- Li7Sn2 (space group Cmmm), (110) surface, 11.9 Å film: RPBE work function 3.65 eV
- cubic MgCuSn(110) slab (space group F-43m), 6.5 Å film: LDA work function 4.38 eV